First-principles data

r2SCAN+rVV10 predicts that SF6 on the hydroxylated (-111) facet of monoclinic-phase HfO2 bearing both terminal (2.3 nm⁻²) and bridging (2.3 nm⁻²) OH (not dissociated, surface concentration 0.76E14 cm-2) has a shortest F(adsorbate)-Hf(surface) bond length of 2.59 angstrom and a maximum adsorption-induced S–F bond length change of 0.031 angstrom.